Computed values

OH/H-terminated Si0.5Ge0.5(100) (OH on Si and H on Ge of each dimer, alternating sides along the row), Ti atom (in Cl3Ti; bonded to 3 Cl, and to O of the surface) of the adsorbed product of the step O-H* + TiCl4 → O-TiCl3* + HCl, coverage 0.82 per nm²
functional: r2SCAN on r2SCAN+rVV10 geometries
remark: one random arrangement of the alloy; the product may have lower forms
Bader effective charge of titanium in the ground state: 2.06 e

a-Al2O3 (7.2 OH/nm²), Ti atom (in Cl3Ti; bonded to 3 Cl, and to O of the surface) of the adsorbed product of the step O-H* + TiCl4 → O-TiCl3* + HCl, coverage 0.90 per nm²
functional: r2SCAN on r2SCAN+rVV10 geometries
remark: one small patch, and a learned potential made the glass; the surface is metastable, as it has a lower form; the product may have lower forms
Bader effective charge of titanium in the ground state: 2.07 e